a-InGaO (In:Ga = 1:5), Ga atom (bonded to 4 O; 3.76 Å from the defect) at interstitial H (charge +1; as a hydroxyl; nearest metals Ga at 2.4 Å, Ga at 2.5 Å, Ga at 2.6 Å, In at 2.8 Å and Ga at 2.8 Å) by r2SCAN (remark: not checked against measurements; a learned potential made the glass; without the cell's charged background, about 0.2 eV higher per unit of positive charge; with the core hole its sign may differ) → initial-state contribution to the Ga 1s binding energy shift from the average over Ga atoms in the defect-free film 0.25 eV, ΔE_B(Ga 1s, initial state) with respect to the same site in the defect-free cell 0.07 eV